Simulation summary

GFN1-xTB (tight binding) run on B3NPAs (space group Cm), at 5 GPa finished: calculated smallest direct gap = 0.518 eV